Simulation summary

compound, symmetry, functional, birefringence δ, real part of the refractive index, experiment
InCl2, Pnna, "r2SCANh, of the electrons alone, at long wavelengths", 0.080, 1.788, InCl2 (phase not stated): refractive index = 1.726
monoclinic Cu₂CdGeSe₂S₂, #5, "r2SCAN, of the electrons alone, at long wavelengths", 0.175, 3.115, -
triclinic BaSc₂(SeO₃)₄, #2, "r2SCANh, of the electrons alone, at long wavelengths", 0.123, 1.788, -
Zn2SnSiAs4, I-4, "r2SCANh, of the electrons alone, at long wavelengths", 0.017, 3.319, -
tetragonal CuGaSnS₄, #82, "r2SCANh, of the electrons alone, at long wavelengths", 0.044, 2.528, -
V4O7, P-1, "PBEsol+U, of the electrons alone, at long wavelengths", 0.833, 3.513, -
rhombohedral LaPaSe₄, #166, "r2SCANh, of the electrons alone, at long wavelengths", 0.110, 3.028, -
chalcopyrite copper aluminum sulfide, -, "HSE06, of the electrons alone, at long wavelengths", 0.021, 2.330, refractive index = 2.4 (chalcopyrite)
ilmenite-type zinc metagermanate, #148, "r2SCAN, of the electrons alone, at long wavelengths", 0.044, 2.006, -
orthorhombic Ra₂MnTiO₅, #46, "PBEsol+U, on the structure from r2SCAN+U, of the electrons alone, at long wavelengths", 0.114, 2.302, -
zinc-blende beryllium sulphide, #216, "r2SCAN, of the electrons alone, at long wavelengths", 0.000, 2.221, -
triclinic LaZr₉O₂₀, #1, "HSE06, on the structure from r2SCAN, of the electrons alone, at long wavelengths", 0.181, 2.197, -
Ag2CdSiS4, I-42m, "r2SCANh, of the electrons alone, at long wavelengths", 0.029, 2.341, -
monoclinic Ag₂HgGeTe₃S, #8, "r2SCAN, of the electrons alone, at long wavelengths", 0.661, 3.467, -
orthorhombic Y₂Cr₃O₁₂ (yttrium chromate(VI)), #70, "r2SCAN+U, of the electrons alone, at long wavelengths", 0.110, 1.934, -
nordenskiöldine (CaSn(BO₃)₂), -, "r2SCANh, of the electrons alone, at long wavelengths", 0.112, 1.731, "size of the birefringence = 0.118 (nordenskioldine), refractive index = 1.778 (nordenskiöldine, at 589 nm, in the basal plane)"